- K2PdO2 (Immm): r2SCAN ion-clamped dielectric constant (r²SCAN) 4.03
- YAl3N4 (Cm): r2SCAN ion-clamped dielectric constant (r²SCAN) 5.02
- Zn2SiTe4 (I-42m): r2SCAN ion-clamped dielectric constant (r²SCAN) 8.10
- CsLiZnO2 (I-4m2): r2SCAN ion-clamped dielectric constant (r²SCAN) 3.60